According to Boltzmann equation in PET-MAD, on a structure that the potential relaxed and DFT didn't, VCuLi2S4 in P-42m, tetragonal (temperature: 300) has a relative coherence contribution to the lattice thermal conductivity at 300 K (BTE, machine-learned potential) of 1.64 %, a fraction of the scattering of heat-carrying phonons arising from four-phonon (4ph) processes at 300 K in a Boltzmann transport calculation with a machine learning interatomic potential (MLIP) of 21.3 %, a cutoff MFP giving half of the total lattice thermal conductivity at 300 K by the BTE with a machine-learned force field of 31.6 nm, a lattice thermal conductivity along the a axis at 300 K from the Boltzmann transport equation with a machine learning interatomic potential of 3.20 W m-1 K-1, a MLIP-BTE κl ∥ b at 300 K of 3.20 W m-1 K-1 and a c-axis lattice thermal conductivity at 300 K from the Boltzmann transport equation with a machine-learned potential of 10.09 W m-1 K-1.